Computed values

According to hybrid DFT (HSE06), ordered Cd0.5Zn0.5Sc in No. 123 has a cell volume per atom of 20 A^3/atom.

At the mBEEF level, GeZr2 in No. 140 shows a formation enthalpy of -0.8 eV/atom.